First-principles data

clean monoclinic HfO<sub>2</sub>(-111) surface, ligand transfer O* + PCl3 → O-PCl2* + Cl*, which hands Cl to a top Hf atom (originally bonded to 6 O), surface area of 1.31 nm² per cell
functional: r²SCAN+rVV10
Bader charge of the reacting Hf atom in the activated complex: 2.71 e
Bader charge of the reacting O atom in the activated complex: -1.47 e
Bader charge of the reacting P atom in the activated complex: 1.65 e
Bader charge of the reacting Cl atom in the activated complex: -0.60 e